Calculated properties

Q: What does r²SCAN give for the (123̄2) facet of Ti₁₁ReB₂₄ (titanium rhenium boride) (space group R3̄m, no. 166)?
A: The surface energy is 3.1 J m⁻².

Q: What does r²SCAN give for the (112̄0) facet of ZnAlAsSe (space group R3m, no. 160)?
A: The surface energy is 0.6 J m⁻².